Computed values

crystal & space group & case & theory & remark & result \\
\hline
AlCaSiZn$_{2}$ & I$\bar{4}$m2 & - & GAM & - & mean atomic volume 17.8 Å³/atom \\
AlAsGa$_{2}$N$_{2}$ & P3m1 & at p = 6 GPa & PET-MAD-S 1.6 (machine-learned potential) & without LO-TO splitting & highest Γ-point phonon frequency 740 cm⁻¹ \\
CdLi$_{2}$Se$_{4}$Si & I$\bar{4}$ & uniaxial ε_[100] = -2.4%, ε$_{⊥}$ = 0 & HSE06 & - & computed minimum vertical band gap 3.510 eV; E$_{strained}$ − E$_{unstrained}$ 2.253 meV atom⁻¹; uniaxial stress (+ tensile, − compressive) -1.249 GPa \\
BaLa2Ru & R3m & - & r2SCAN & - & mean atomic volume 39.1 Å³/atom \\